Crystal	System	Functional	Remark	C_Q (e²qQ/h) of ¹¹⁵In [MHz]	Asymmetry η_Q of the quadrupole coupling tensor
low-density a-InGaZnO4 model with ρ = 5.24 g·cm⁻³	In atom (bonded to 6 O; 3.13 Å from the defect) at interstitial H (charge -1; as a hydroxyl; nearest metals Ga at 2.5 Å, Zn at 2.5 Å, In at 2.7 Å, Zn at 3.0 Å and In at 3.1 Å)	DFT (r2SCAN)	such values missed their lab check, which had only other elements; a learned potential made the glass; it may ionize in a larger cell; metals trap two of the electrons, and in HSE06 such forms are almost never as stable as charge +1; includes a lasting rearrangement of the glass; the sign means little, as η is near 1	157	0.94